DFT results

formula; symmetry; case; theory; remark; result
SnCo3Ge2; P6/mmm; -; DFT (LDA); -; formation energy per atom -0.35 eV per atom
CrB-type GeY; -; uniaxial strain ∥ [100]: -3.6%; DFT-r2SCAN; -; frequency of the lowest Γ-point optical mode (negative values denote imaginary frequencies) 109.7 cm⁻¹
AgCl₄Cu₂; I4̄, No. 82; -; DFT-r2SCAN; without LO-TO splitting; maximum zone-center phonon frequency (no LO-TO splitting) 272 cm⁻¹
AuCNS; R3m, No. 160; -; DFT-PBEsol; -; formation energy per atom 0.45 eV per atom